Computed values

an extra Ir atom in amorphous TiSi2O6, charge -1, mean over cells' lowest sites | r²SCAN (remark: this method missed its lab check; a learned potential made the glass) | shortest interatomic distance from Ir 1.93 Å
the reaction TaBr5* + H* → TaBr4* + HBr* on Si-terminated TaSi2(10-12) precovered with 13.8 H per nm², 1.53 nm² cell | rev-vdW-DF2 (remark: this method missed its lab check on clean surfaces' barriers; the barrier may be too high, as the path starts above the reactants' lowest state; the layer rearranges into a higher form than its reference, and a lower one may exist; it binds differently on the clean surface) | ΔE$_{TS}$ relative to the clean surface (gas-phase reference for both) 1.55 eV
amorphous indium gallium zinc oxide with an atomic ratio of In:Ga:Zn = 2:1:3, O atom (bonded to 2 Ga and 2 Zn; 3.79 Å from the defect) at interstitial H (charge +1; as a hydroxyl; nearest metals Ga at 2.2 Å, Zn at 2.4 Å, Zn at 2.6 Å, Ga at 2.9 Å and In at 2.9 Å) | r²SCAN (remark: not checked against measurements; a learned potential made the glass; without the cell's charged background, about 0.2 eV higher per unit of positive charge; with the core hole its sign may differ) | O 1s binding energy shift in the initial-state approximation, relative to the O mean in the pristine film 0.29 eV | O 1s BE shift (initial state only, same atom, defective minus pristine) 0.25 eV
individual Ni adatom on Ta(110) at +1.5% (tensile) in-plane biaxial strain | transition-state theory on r2SCAN+rVV10 (remark: not checked against measurements) | Γ$_{hop}$ per path in the easiest direction at 25 °C 3300 s⁻¹ | Γ$_{hop}$ per path in the easiest direction at 100 °C 190000 s⁻¹ | Γ$_{hop}$ per path in the easiest direction at 250 °C 1.8e+07 s⁻¹ | Γ$_{hop}$ per path in the easiest direction at 400 °C 2.3e+08 s⁻¹
an extra Ni atom in amorphous SiO2 of low density, Fermi level at mid-gap | PBEsol on r2SCAN geometries (remark: not checked against measurements; the glass is a bond-switching model; a higher charge may be more stable) | preferred charge state 1 e
H-decorated B_Si near the (001) Si–SiO$_2$ interface, 0.6 Å deep in Si, measured from interface 1 | HSE (remark: one site in one model; not checked against measurements) | hydrogen binding energy at ε$_F$ = ε$_{VBM}$(Si), taking interstitial H at a depth of 7.1 Å in Si as the reference (positive when binding is favourable) 1.82 eV | energy required to move the bound H to an interstitial site 7.1 Å into the Si when the Fermi level lies at mid-gap of Si 2.38 eV | binding energy E$_B$ in the n-type limit (E$_F$ at the Si CBM, reference: H interstitial 7.1 Å into the Si, positive means bound) 1.79 eV
4H-SiC (P63mc), C on Si's site next to S on C's site, 4H polytype, charge +1, spin 1/2, on the hexagonal site of C and the quasi-cubic site of Si, about Cs symmetry, nucleus: Si with 4 C at 1.87 to 1.95 Å, 3.06 Å from the atom with the most spin, mean of 2 alike | HSE (remark: the isotropic part lacks core polarization) | ²⁹Si principal hyperfine coupling constant (smallest in magnitude) -16.9 MHz | median-magnitude eigenvalue of A(²⁹Si) -17.7 MHz | largest-magnitude principal value of the ²⁹Si hyperfine tensor -22.6 MHz
unsupported (101) nanosheet comprising 8 cationic layers of orthorhombic Pca21-ZrO$_2$, polar axis ∥ c, 1 O_ads (peroxide)/37 Å² on each face | r2SCAN+rVV10 (remark: not checked against measurements; it may have no barrier to the lower form; only metastable) | ECN of cation layer 7 from the P+ surface 6.0 | ECN of cation layer 8 from the P+ surface 5.5
c-BN, Ni hopping between interstitial positions, path: the lowest for long-range travel, charge 0 | HSE (remark: not checked against measurements) | lowest principal value of the elastic dipole difference, saddle point minus orientation-averaged ground state (positive = expansive) -15.5 eV | intermediate principal value of the saddle-point elastic dipole tensor relative to the orientation-averaged ground state (positive = expansive) -7.7 eV | largest principal value of the saddle-point elastic dipole tensor relative to the orientationally averaged ground-state dipole tensor (positive for lattice expansion) 20.9 eV
bixbyite In$_2$O$_3$, interstitial O adjacent to the H interstitial ($\mathrm{O_{i}}$–$\mathrm{H_{i}}$), spin-polarized, total moment 1 μB at charge state +2 and 0 μB at charge state +1, not the lowest-energy structure but a metastable one at charge state +1 | HISS (remark: the pair isn't bound at some charges; such values missed their lab check) | lattice relaxation energy in charge state +2, starting from the relaxed structure of charge state +1 1.41 eV | electron–phonon coupling strength (Huang–Rhys factor) in charge state +2, from the geometry of charge state +1 39 | ħω_eff, charge state q = +2, along the +2/+1 configuration coordinate 33 meV | lattice relaxation energy in charge state +1, starting from the relaxed structure of charge state +2 1.69 eV | electron–phonon coupling strength (Huang–Rhys factor) in charge state +1, from the geometry of charge state +2 39 | ħω_eff, charge state q = +1, along the +2/+1 configuration coordinate 41 meV
bare tetragonal SrTiO3(001), SrO-ended, ordered monolayer of the phosphonic acid C6H7O3P (R-PO(OH)2 → RPO3H* + H*, R = phenyl, H* on a surface anion) | r2SCAN+rVV10 on rev-vdW-DF2 geometries (remark: this kind of calculation missed its lab check; at one density or more, protons moved, so the layer isn't quite the equation's product; at one density or more, includes a rearrangement of the surface) | packing density with the lowest energy per molecule among 2.2, 3.3 and 4.95 2.20 molecules/nm²
S/Al(100) with 6.3 S atoms nm⁻² adsorbed on the originally clean surface, reaction H2S(g) → S(surface) + H2(g), surface area of 1.27 nm² per cell | RPBE//r2SCAN+rVV10 (remark: r2SCAN+rVV10 missed its lab check; a rebuilt layer, which a real surface needn't reach) | average reaction energy from zero to this coverage -1.41 eV
amorphous Ga-Zn oxide (Ga:Zn = 1:2), O atom (bonded to 1 Ga and 3 Zn; 2.55 Å from the defect) at an O vacancy holding one H (charge +1; as H on metal; the missing O was bonded to 2 Ga and 1 Zn; nearest metals Zn at 1.9 Å, Ga at 2.0 Å, Ga at 2.4 Å, Zn at 3.2 Å and Ga at 3.3 Å) | HSE06 on r2SCAN geometries (remark: such values missed their lab check; a learned potential made the glass) | ¹⁷O quadrupole coupling constant (C_Q) 3.52 MHz
lone Zr ad-atom on Rh(110) | transition-state theory on RPBE with PBEsol's prefactor (remark: the same calculation in r2SCAN+rVV10 missed its lab check on barriers; the adatom is metastable, as it's lower once it enters or rearranges the surface) | single-path hopping rate in the second most favorable direction at 25 °C 9.2e-12 s⁻¹ | single-path hopping rate in the second most favorable direction at 100 °C 4.2e-07 s⁻¹ | single-path hopping rate in the second most favorable direction at 250 °C 0.084 s⁻¹ | single-path hopping rate in the second most favorable direction at 400 °C 73 s⁻¹
In_4 on clean GaAs(110), no chemical reaction with the support | GGA-PBEsol (remark: the same calculation in r2SCAN+rVV10 missed its lab check; the flat form isn't level) | energy change on going from the flat-lying to the heaped or upright form 0.96 eV
amorphous indium gallium zinc oxide with an atomic ratio of In:Ga:Zn = 2:3:1, O atom (bonded to 2 In and 1 Ga at 1.84 to 2.13 Å), pristine structure from quench run 8 | r²SCAN (remark: such values missed their lab check; a learned potential made the glass) | ¹⁷O quadrupole coupling constant (C_Q) 6.12 MHz | quadrupolar asymmetry parameter η$_Q$ 0.41
•Ga≡N3 defect near the interface of SiO$_2$ on polar-face Al$_{0.25}$Ga$_{0.75}$N, 0.6 Å into the Al0.25Ga0.75N from interface 1, the metal face, (0001), of Al0.25Ga0.75N against SiO2, total charge 0, reaction: among the atoms of Ga-H + H2O, a step that breaks Ga-H and O-H and forms Ga-O and H-H | r2SCAN+rVV10 (remark: one path at one site in one model; not checked against measurements) | ΔE$_{rxn}$ 0.97 eV
amorphous ternary oxide containing gallium and zinc in a mole ratio of 1 to 5, O atom (neighbours Ga at 1.91 Å (which has 4 O), Zn at 1.92 Å (4 O), Zn at 1.97 Å (3 O), Zn at 2.06 Å (3 O); 2.77 Å from the defect) at an O vacancy (charge 0; the missing O was bonded to 4 Zn; nearest metals Zn at 1.6 Å, Zn at 1.7 Å, Zn at 1.7 Å, Zn at 1.9 Å and Zn at 3.7 Å) | r2SCAN with a full core hole (remark: such values missed their lab check; a learned potential made the glass) | change in oxygen K-edge X-ray absorption onset energy from that of the same atom without the defect -0.61 eV | O K-edge absorption centroid shift relative to the same atom without the defect -0.02 eV
NH* → H* + N* on NH-precovered Ir(211) (9.1 NH/nm²), in-plane cell area 1.09 nm² | optB88-vdW//rev-vdW-DF2 (remark: not checked against measurements; the layer rearranges into a higher form than its reference, and a lower one may exist) | ΔE of reaction with adsorbates at infinite separation 0.40 eV
SiH$_2$Cl$_2$ adsorbed on GaN(10$\bar{1}$0), with one F on each top Ga and one H on each top N, 1.01 intact molecules per nm² | r2SCAN+rVV10 (remark: at best metastable, as a reacted form is lower in r2SCAN+rVV10) | net Bader charge of the adsorbate 0.04 e | E$_{vac}$(after adsorption) − E$_{vac}$(before adsorption) -0.64 eV
the gas-phase oxidative addition Pt(CH3)2(CO)2 + HI → PtH(CH3)2I(CO)2 | transition-state theory with Eckart tunneling on r2SCAN-D4//ωB97X-D3(BJ) (remark: the same calculation in ωB97M-V missed its lab check on rates; may be far slower at low pressure) | log₁₀ of the second-order rate constant (cm³ molecule⁻¹ s⁻¹) in the infinite-pressure limit at 100 °C -22.7 | log₁₀ of the second-order rate constant (cm³ molecule⁻¹ s⁻¹) in the infinite-pressure limit at 200 °C -20.8 | log₁₀ of the second-order rate constant (cm³ molecule⁻¹ s⁻¹) in the infinite-pressure limit at 300 °C -19.5 | log₁₀ of the second-order rate constant (cm³ molecule⁻¹ s⁻¹) in the infinite-pressure limit at 400 °C -18.5
OH⁻-induced splitting of SiF$_3$-NHSi(CH$_3$)$_3$ (SiCN model cluster) at its Si–N bond under aqueous conditions, associative attack at 1 molar etchant, with 3 more water molecules included explicitly | LC-ωPBE-D3(BJ)/SMD//B3LYP-D4 (remark: this method missed its lab check; in ωB97M-V/SMD it lies below a neighboring minimum, so is no barrier from that side) | Gibbs free energy change at 25 °C from the isolated reactants to the third transition state (transfer of hydrogen) -21.9 kJ mol⁻¹
near-interface As_Si defect on a Si DB site (three N neighbors) in the SiO$_2$/Si$_3$N$_4$ stack, 6.8 Å deep in a-Si$_3$N$_4$, measured from interface 1 | TASK (remark: one site in one model; shallow levels aren't counted) | q(E$_F$ = E$_{VBM}$), a-Si$_3$N$_4$ 0.00 e | stable charge state at the CBM of amorphous Si$_3$N$_4$ -2 e
HfZrO4 (Pc), F on O's site next to Y on Hf's site, polar orthorhombic phase, Hf and Zr in alternate (001) planes, charge -1, spin 1/2, on the O site with 1 Hf and 2 Zr at a mean 2.11 Å, about C1 symmetry, nucleus: Hf with 7 O at 2.05 to 2.25 Å, 3.23 Å from the atom with the most spin | r2SCAN on HSE06 geometries (remark: hardly checked against measurements for such a metal; this charge is never the stable one; the isotropic part lacks core polarization) | isotropic hyperfine coupling constant of ¹⁷⁷Hf -13.1 MHz | axial part (A∥ − A$_{iso}$)/2 of the ¹⁷⁷Hf hyperfine tensor 2.97 MHz